Calculated properties

| crystal | symmetry | system | theory | remark | result |
|---|---|---|---|---|---|
| α-Al₂O₃ | R3̄c | zinc substitutional on aluminum, 1E20 defects/cc, defect charge -1, free-carrier scattering off | r2SCAN + T-matrix and Boltzmann transport | this method missed its lab check on dopants that give free carriers; the defect's scattering is probably a little low | lattice thermal conductivity at 300 K (perpendicular to c) 31.2 W/(m K); lattice thermal conductivity at 300 K (along c) 32.3 W/(m K) |
| ZnInGaO4 | R3m | Mg on Zn's site, ordered model, neutral, 1e20 defects/cm³, averaged over directions | PBEsol (partly with r2SCAN force constants) + T-matrix and Boltzmann transport | the same calculation in r2SCAN missed its lab check; the real, disordered material conducts heat much less well | lattice thermal conductivity at 300 K (with only the defect's mass change) 22.2 W/(m K); lattice thermal conductivity at 300 K (with only the defect's force-constant change) 23.0 W/(m K) |
| 3C-SiC | - | yttrium substitutional on silicon, q = -1, no scattering by free electrons or holes | r2SCAN + T-matrix and Boltzmann transport | this method missed its lab check on dopants that give free carriers; the defect's scattering is probably a little low; may not be converged in the phonon mesh | lattice thermal conductivity at 300 K (1e17 defects/cm³) 500 W/(m K); lattice thermal conductivity at 300 K (1e18 defects/cm³) 469 W/(m K); lattice thermal conductivity at 300 K (1e19 defects/cm³) 372 W/(m K); lattice thermal conductivity at 300 K (1e20 defects/cm³) 202 W/(m K) |
| BN | F4̄3m | silicon substitutional on nitrogen, 1E20 defects/cc, defect charge -1, free-carrier scattering off | PBEsol (partly with r2SCAN force constants) + T-matrix and Boltzmann transport | the same calculation in r2SCAN missed its lab check on dopants that give free carriers; the defect's scattering is probably a little low | lattice thermal conductivity at 300 K (with only the defect's force-constant change) 592 W/(m K) |
| zinc-blende AlAs | F4̄3m | iron interstitial, neutral defect with 2 unpaired electrons, concentration 1 × 10²⁰ cm⁻³ | HSE06 (partly with r2SCAN force constants) + T-matrix and Boltzmann transport | the same calculation in r2SCAN missed its lab check; leaves out scattering by the defect's spin or reorientation | lattice thermal conductivity at 300 K (free paths limited by boundaries to 20 nm) 7.91 W/(m K); lattice thermal conductivity at 300 K (free paths limited by boundaries to 100 nm) 18.4 W/(m K); lattice thermal conductivity at 300 K (free paths limited by boundaries to 1000 nm) 35.5 W/(m K) |
| c-In₂O₃ | - | gallium substitutional on indium, S₆ site of the In sublattice, no net charge, 1x10^20 defects per cm^3 | PBEsol (partly with r2SCAN force constants) + T-matrix and Boltzmann transport | the same calculation in r2SCAN missed its lab check | lattice thermal conductivity at 300 K (with only the defect's mass change) 12.6 W/(m K); lattice thermal conductivity at 300 K (with only the defect's force-constant change) 12.6 W/(m K) |
| cassiterite (SnO₂) | - | gallium substitutional on tin, 1E20 defects/cc, defect charge -1, free-carrier scattering off | HSE06 (partly with r2SCAN force constants) + T-matrix and Boltzmann transport | the same calculation in r2SCAN missed its lab check on dopants that give free carriers; the defect's scattering is probably a little low | lattice thermal conductivity at 300 K (perpendicular to c) 37.7 W/(m K); lattice thermal conductivity at 300 K (along c) 56.2 W/(m K) |
| wurtzite AlN | P63mc | As on Al's site, charge -2, As relaxed off the site, no free-carrier scattering, averaged over directions | r2SCAN + T-matrix and Boltzmann transport | this method missed its lab check on dopants that give free carriers; the defect's scattering is probably a little low; rough, as it's largely extrapolated to long waves | lattice thermal conductivity at 300 K (1e21 defects/cm³) 27.9 W/(m K) |
| cubic diamond (C) | - | iron interstitial, q = -1, 1 unpaired spin, defect density 1e20 cm⁻³, without phonon-carrier scattering | r2SCAN + T-matrix and Boltzmann transport | this method missed its lab check on dopants that give free carriers; leaves out scattering by the defect's spin or reorientation; rough, as its spin state depends on the k-points | lattice thermal conductivity at 300 K (with only the defect's force-constant change, as if it had no mass) 295 W/(m K) |
| zinc-blende InAs | - | silicon substitutional on arsenic, q = -1, no scattering by free electrons or holes | HSE06 (partly with r2SCAN force constants) + T-matrix and Boltzmann transport | the same calculation in r2SCAN missed its lab check on dopants that give free carriers; the defect's scattering is probably a little low | lattice thermal conductivity at 300 K (1e17 defects/cm³) 27.3 W/(m K); lattice thermal conductivity at 300 K (1e18 defects/cm³) 27.2 W/(m K); lattice thermal conductivity at 300 K (1e19 defects/cm³) 26.8 W/(m K); lattice thermal conductivity at 300 K (1e20 defects/cm³) 23.6 W/(m K); lattice thermal conductivity at 300 K (1e21 defects/cm³) 14.7 W/(m K) |
| cubic BAs | - | nitrogen substitutional on arsenic, neutral charge state | PBEsol (partly with r2SCAN force constants) + T-matrix and Boltzmann transport | the same calculation in r2SCAN missed its lab check | lattice thermal conductivity at 300 K (1e17 defects/cm³) 1240 W/(m K); lattice thermal conductivity at 300 K (1e18 defects/cm³) 1120 W/(m K); lattice thermal conductivity at 300 K (1e19 defects/cm³) 633 W/(m K); lattice thermal conductivity at 300 K (1e20 defects/cm³) 215 W/(m K); lattice thermal conductivity at 300 K (1e21 defects/cm³) 80.2 W/(m K) |
| Ge-I | - | substitutional rhenium, 1E20 defects/cc, defect charge -1, free-carrier scattering off | r2SCAN + T-matrix and Boltzmann transport | this method missed its lab check on dopants that give free carriers | lattice thermal conductivity at 300 K (free paths limited by boundaries to 20 nm) 6.92 W/(m K); lattice thermal conductivity at 300 K (free paths limited by boundaries to 100 nm) 13.3 W/(m K); lattice thermal conductivity at 300 K (free paths limited by boundaries to 1000 nm) 22.3 W/(m K) |